Formula  Case  Theory  Remark  Quadrupole coupling C_Q of ⁶⁷Zn [MHz]  Field-gradient asymmetry η
amorphous InGaZnO4  Zn atom (neighbours O at 1.91, 1.98, 1.98 and 2.09 Å; nearest metal Zn at 2.98 Å; 2.79 Å from the defect) at interstitial H (charge +1; as a hydroxyl; nearest metals In at 2.4 Å, In at 2.7 Å, Zn at 2.8 Å, Ga at 2.8 Å and In at 2.9 Å)  LAK on r2SCAN geometries  such values missed their lab check; a learned potential made the glass  -25.0  0.41